Relaxed structures from a DFT study of a free-standing (-111) film of 5 cation layers cut from monoclinic (P21/c) HfO2; with 1 × (3 O replaced by 2 N) on each face per 44 Å² cell

They can include metastable forms, forms that only their symmetry keeps from distorting, and reference structures, such as a clean host or a free molecule. Many lattices were held, and may come from another functional. Learned potentials proposed many of the starting structures, and made any amorphous part.

A film (20 Hf, 4 N and 34 O atoms), relaxed in r2SCAN+rVV10:
58
Lattice="6.6928 0 0 3.2212 6.5086 0 0 0 28.3" pbc="T T F"
O 0.345 0.021 7.03
O 5.551 3.566 6.995
O 3.381 2.425 7.521
O 7.285 6.391 7.578
Hf 3.786 4.582 7.676
Hf 5.371 1.562 7.765
Hf 2.07 0.911 8.066
Hf 6.923 4.437 8.319
N 7.269 2.273 8.505
N 5.149 5.383 8.849
O 8.949 4.661 9.004
O 5.051 1.779 9.727
O 2.357 1.125 10.147
O 6.854 4.203 10.427
Hf 7.062 2.016 10.623
O 0.171 0.001 10.885
Hf 5.331 5.615 10.967
Hf 8.806 4.938 11.107
O 4.022 4.04 11.176
Hf 3.838 2.026 11.392
O 7.299 6.352 11.692
O 1.879 2.919 11.885
O 5.747 2.195 12.235
O 5.125 5.989 12.962
O 9.035 5.195 13.294
O 3.6 1.789 13.522
Hf 7.062 6.111 13.828
O 6.872 4.087 13.985
Hf 2.101 3.196 14.089
Hf 5.572 2.527 14.249
O 7.496 1.638 14.362
Hf 3.833 6.12 14.527
O 4.069 3.935 14.838
O 5.336 0.525 15.048
O 5.766 6.242 15.386
O 1.92 3.55 16.103
O 5.798 2.807 16.447
O 3.598 5.883 16.671
Hf 3.835 3.708 16.978
Hf 5.564 0.799 17.245
O 3.65 1.694 17.165
Hf 2.345 0.112 17.389
O 7.504 5.731 17.449
Hf 7.308 3.718 17.673
O 0.824 1.542 17.914
O 5.342 4.578 18.202
O 2.568 3.945 18.632
O 5.436 1.082 19.33
N 2.518 0.341 19.486
O 7.065 3.392 19.766
Hf 0.768 1.243 20.031
Hf 5.613 4.841 20.33
Hf 2.291 4.206 20.627
Hf 3.909 1.109 20.68
O 3.683 5.815 20.747
O 4.333 3.292 20.91
N 7.383 5.615 21.245
O 2.061 2.195 21.305

A film (20 Hf, 4 N and 34 O atoms), relaxed in r2SCAN+rVV10:
58
Lattice="6.6928 0 0 3.2212 6.5086 0 0 0 28.3" pbc="T T F"
O 5.622 3.518 6.999
N 0.3 0.097 7.058
O 3.351 2.42 7.393
Hf 3.774 4.604 7.624
O 7.223 6.406 7.56
Hf 5.392 1.507 7.677
Hf 2.07 0.871 7.973
Hf 6.915 4.47 8.273
O 7.311 2.32 8.536
N 5.165 5.372 8.817
O 8.941 4.627 8.974
O 5.115 1.771 9.671
O 2.342 1.136 10.101
O 6.859 4.172 10.39
Hf 7.07 1.996 10.63
O 3.401 6.491 10.848
Hf 5.339 5.603 10.914
O 4.035 4.021 11.144
Hf 8.813 4.916 11.057
Hf 3.85 2.007 11.324
O 7.308 6.34 11.63
O 1.886 2.907 11.855
O 5.765 2.159 12.2
O 5.139 5.993 12.914
O 9.041 5.194 13.252
O 3.616 1.783 13.465
Hf 7.073 6.107 13.773
O 6.88 4.08 13.93
Hf 2.113 3.192 14.05
Hf 5.583 2.523 14.212
O 0.814 1.633 14.325
Hf 3.843 6.117 14.472
O 4.085 3.932 14.775
O 5.342 0.524 15.005
O 5.781 6.231 15.338
O 1.937 3.534 16.062
O 5.806 2.805 16.413
O 3.607 5.88 16.608
Hf 3.847 3.698 16.905
O 3.662 1.683 17.113
Hf 5.572 0.785 17.19
Hf 2.354 0.109 17.33
O 7.514 5.724 17.417
Hf 7.315 3.708 17.674
O 0.832 1.522 17.869
O 5.328 4.598 18.15
O 2.634 3.942 18.57
O 5.428 1.068 19.291
N 2.536 0.342 19.448
N 7.109 3.451 19.792
Hf 0.761 1.288 19.977
Hf 5.615 4.813 20.23
Hf 2.313 4.162 20.531
Hf 3.899 1.144 20.62
O 3.62 5.842 20.716
O 4.304 3.3 20.776
O 2.134 2.159 21.301
O 7.34 5.705 21.265
